First-principles data

Formula & Space group & Method & Result \\
\hline
Ba$_{3}$GeSe$_{5}$ & Pnma & r²SCAN+rVV10 & mean Bader basin volume (Ba) 27.7 Å³; mean Bader basin volume (Ge) 14.1 Å³; mean Bader basin volume (Se) 36.0 Å³ \\
intermetallic SrCaAg & Cmcm & r²SCAN & shear modulus 11.9 GPa; Young's modulus 30.6 GPa; Poisson ratio 0.29; density 3.82 g/cm³; hydrostatic bulk modulus 24.2 GPa; universal anisotropy index 0.39 \\